Calculated properties

Fe7Ni2, (0001) film, about 7 Å thick ({111} on the underlying cubic axes), with Co for the outermost Fe by HISS → vacuum work function 3.9 eV
LaAlSi2 (P-3m1), (11-20) surface, 10.4 Å film by r2SCAN+SOC → vacuum work function 3.6 eV
RhBiSe(001) surface (P2₁3), 6.3 Å film by MS1 → vacuum work function 4.4 eV
Ti₃Ga₂N(001) surface (P4₁32), 5.1 Å film by DFT-PBEsol → vacuum work function 3.7 eV
ZrPd5Ag2 (I4/mmm), (100) surface, 4.0 Å film by DFT-PBEsol → vacuum work function 4.7 eV
Sc₃NiGa₃Ge₂(101̄0) surface (P6̄2m), 17.2 Å film by HSEsol → vacuum work function 3.5 eV
CaLa₄Zn₅(110) surface (P4/mmm), 7.8 Å film by DFT-HSE06 → vacuum work function 3.1 eV
Ta₂CN(110) surface (Cmc2₁), 8.2 Å film by rev-vdW-DF2 → vacuum work function 3.3 eV
V₅Ir(010) surface (Cmmm), 12.5 Å film by DFT-HSE06 → vacuum work function 4.9 eV
TiPdAu (I4mm), (100) surface, 8.3 Å film by r2SCAN+SOC → vacuum work function 4.2 eV
CoNi₄(100) surface (I4/m), 8.2 Å film by DFT-r2SCAN → vacuum work function 4.5 eV
TiNi8 (I4/mmm), (101) surface, 12.7 Å film by DFT-PBEsol → vacuum work function 4.8 eV
BaNiSi, (001) film, about 8 Å thick (on the ordered crystal's own axes), with Pb for the outermost Si by DFT-PBEsol → vacuum work function 4.2 eV
TaIr2, (010) film, about 12 Å thick by vdW-DF2 → vacuum work function 4.7 eV
Ni2CuAl3 (P4/mmm), (110) surface, 6.1 Å film by DFT-HSE06 → vacuum work function 4.8 eV
MnAuAg(100) surface (I4mm), 5.0 Å film by HSEsol → vacuum work function 4.0 eV
Pd₃AuSn(001) surface (C2/c), 6.9 Å film by vdW-DF-cx → vacuum work function 4.8 eV
TaNb₂Mo₅(100) surface (I4/mmm), 11.2 Å film by r2SCAN+SOC → vacuum work function 4.5 eV
Hf₂PdSi₂(100) surface (C2/m), 17.9 Å film by DFT-HSE06 → vacuum work function 4.0 eV
Zr₂NiCu(001) surface (P2₁/m), 17.8 Å film by DFT-HSE06 → vacuum work function 2.9 eV
Ta5Mo4Pt (P4/mmm), (101) surface, 12.6 Å film by DFT-PBEsol (remark: doubtful: the cells may differ in a second way, such as a distortion that only some of them made, so their differences needn't come from the stated change) → vacuum work function 3.9 eV
PdCu4Zn5 (P4/mmm), (110) surface, 6.3 Å film by DFT-PBEsol (remark: doubtful: the cells may differ in a second way, such as a distortion that only some of them made, so their differences needn't come from the stated change) → vacuum work function 4.8 eV
Mg4Zn3 (P63/m), (0001) surface, 11.5 Å film by optPBE-vdW → vacuum work function 4.0 eV
Ni₃Ga₂Al(110) surface (P4/mmm), 6.1 Å film by DFT-r2SCAN → vacuum work function 4.8 eV